Computed values

AgScS2 (R-3m) by r²SCAN → energy above the ground-state hull 29 meV per atom, cohesive energy 4.60 eV/atom, density ρ 4.63 g cm⁻³
Fe2P2O7 (P-1, triclinic) by r2SCAN+U → C44 67.2 GPa, C55 58.7 GPa, C66 82.4 GPa, C14 -5.7 GPa, C15 12.9 GPa, C16 13.7 GPa